Simulation summary

Within PBEsol, a 2D sheet of W2ReS5Se is found to have an average distance from each atom to its closest neighbor of 2.403 Å, a thickness d from the bottommost to the topmost atom of 3.405 Å, an a of 3.139 Å, a unit-cell parameter b of 16.20 Å and a mean interatomic distance between tungsten and its 6 nearest neighbouring atoms of 2.411 Å.